First-principles data

We ran PBE0 on BBr₂MgNaO₃Zn (space group R3) and found that its V/N is 21.4 Å³/atom.